Calculated properties

Y8O5N (space group C222) was studied in optB88-vdW (remark: doubtful: it includes the strain energy of another functional's geometry), where its energy of mixing from Y4N3 and Y4O3 in the I4/mmm structure equals -14.90 meV/atom.